Calculated properties

compound; space group; method; shear modulus [GPa]; elastic modulus (E) [GPa]; negative ratio of transverse to axial strain; ρ [g/cc]; incompressibility K [GPa]; universal elastic anisotropy (AU)
Ba3Zn4Sn4; Immm; r2SCAN; 29.3; 71.7; 0.22; 6.01; 42.3; 0.15
SrSnP; P4/nmm, no. 129; r2SCAN+rVV10; 26.2; 66.3; 0.27; 4.65; 47.4; 2.1
ZrTi2B6; P6/mmm; r2SCAN; 250; 564; 0.13; 5.07; 250; 0.14
Sc3Ru2Zn; P4/mmm, no. 123; r2SCAN; 52.2; 136; 0.30; 6.52; 115; 0.11
Hf2CS; R3m, no. 160; r2SCAN; 134; 323; 0.21; 11.2; 184; 0.03
BiRh2Te2; P63/mmc; r2SCAN+rVV10; 28.9; 75.8; 0.31; 9.70; 63.1; 0.38
PrRuSi2; P21/m, no. 11; r2SCAN; 66.1; 170; 0.28; 6.61; 130; 0.71
Ti2TaAlC2; P63/mmc, no. 194; r2SCAN; 134; 322; 0.20; 7.01; 181; 0.05